| Compound | Symmetry | System | Theory | Remark | Unstable stacking fault energy γ_usf with relaxation only normal to the slip plane [mJ/m²] | Normalized displacement at the GSFE curve maximum, with atoms relaxed only normal to the fault plane |
|---|---|---|---|---|---|---|
| SnCo | P6/mmm | [0001](11-20) slip, slip between atomic layers separated by 1.31 Å | r²SCAN | not checked against measurements; an electronic state is unsure; a lower, probably false magnetic state was set aside | 2312 | 0.5 |